{"formula": "K2NaIF2", "sg": "P4/mmm", "xc": "r²SCAN", "Fröhlich coupling constant for electrons": 3.77, "large electron polaron binding energy [meV]": 103.5, "electron large-polaron effective mass [m₀]": 0.938, "hole Fröhlich coupling constant α": 9.63, "optical dielectric constant entering the Fröhlich polaron model": 2.49, "static dielectric constant ε_0 in the Fröhlich polaron model": 6.8}